Calculated properties

Sn2Ge2S3Se5 (Pm) was studied in rVV10 (remark: without LO-TO splitting), where its highest zone-center phonon equals 289 cm-1.
Within SevenNet-l3i5 (machine-learned potential), Li2BrI (I-42d) (remark: without LO-TO splitting) is found to have a highest zone-center phonon of 327 cm-1.
Within PET-OMat-S (machine-learned potential), Zr2NbCN2 (P-3m1) (remark: without LO-TO splitting) is found to have a highest zone-center phonon of 584 cm-1.
Ta3WRu2 (P4/mmm) was studied in PET-MAD-S 1.6 (machine-learned potential) (remark: without LO-TO splitting), where its highest zone-center phonon equals 188 cm-1.
Within PET-OMat-S (machine-learned potential), Mg3ZnAl (C2/m) (remark: without LO-TO splitting) is found to have a highest zone-center phonon of 310 cm-1.
Sc3Zr (P4/mmm) was studied in DFT (PBEsol) (remark: without LO-TO splitting), where its highest zone-center phonon equals 189 cm-1.
CaAu2Al (R-3m) was studied in MACE-MPA-0 (machine-learned potential) (remark: without LO-TO splitting), where its highest zone-center phonon equals 259 cm-1.
Within PET-OMat-S (machine-learned potential), Mn3Al2B2 (Cmmm) (remark: without LO-TO splitting) is found to have a highest zone-center phonon of 893 cm-1.
Mn2CoNi (I-4m2) was studied in r2SCAN meta-GGA (remark: doubtful: it relaxed to a cell whose proportions differ from the given one's by over 8%; without LO-TO splitting), where its highest zone-center phonon equals 288 cm-1.
Within MACE-MPA-0 (machine-learned potential), Y4ZnC2Bi (P-6m2) (remark: without LO-TO splitting) is found to have a highest zone-center phonon of 329 cm-1.
Within rigid-ion Morse (force field), Sr2ZrSnO6 (P21/c) (remark: without LO-TO splitting) is found to have a highest zone-center phonon of 890 cm-1.
Ag2RuBr6 (R-3) was studied in rVV10 (remark: without LO-TO splitting), where its highest zone-center phonon equals 210 cm-1.
Within PET-OMat-S (machine-learned potential), LaRuNiAs2 (P4/nmm) (remark: without LO-TO splitting) is found to have a highest zone-center phonon of 242 cm-1.
Within SevenNet-0 (machine-learned potential), Li3NbO4 (Pmn21) (remark: without LO-TO splitting) is found to have a highest zone-center phonon of 779 cm-1.
YCuBi2 (P4/nmm) was studied in DFT (PBEsol) (remark: without LO-TO splitting), where its highest zone-center phonon equals 152 cm-1.
Within rev-vdW-DF2, AuPS2 (Pm) (remark: without LO-TO splitting) is found to have a highest zone-center phonon of 562 cm-1.
Within DFT (PBEsol), Ba2Nb2O7 (C2/m) (remark: without LO-TO splitting) is found to have a highest zone-center phonon of 880 cm-1.
Zr2TiRuN4 (P21/m) was studied in SevenNet-0 (machine-learned potential) (remark: without LO-TO splitting), where its highest zone-center phonon equals 545 cm-1.
Within SevenNet-0 (machine-learned potential), NbRu3Ni2Al4 (Amm2) (remark: without LO-TO splitting) is found to have a highest zone-center phonon of 322 cm-1.
Within PET-MAD-S 1.6 (machine-learned potential), TaW4Mo5 (P4/mmm) (remark: without LO-TO splitting) is found to have a highest zone-center phonon of 240 cm-1.
InGaSeTe (P3m1) was studied in rVV10 (remark: doubtful: it relaxed to a cell whose proportions differ from the given one's by over 8%; without LO-TO splitting), where its highest zone-center phonon equals 226 cm-1.
Within PET-MAD-S 1.6 (machine-learned potential), SrAgCu2 (R3m) (remark: without LO-TO splitting) is found to have a highest zone-center phonon of 195 cm-1.
Within PET-OMat-S (machine-learned potential), InGaAlSb3 (Amm2) (remark: without LO-TO splitting) is found to have a highest zone-center phonon of 166 cm-1.
Within PET-MAD-S 1.6 (machine-learned potential), MgHfIr2 (P4/mmm) (remark: without LO-TO splitting) is found to have a highest zone-center phonon of 338 cm-1.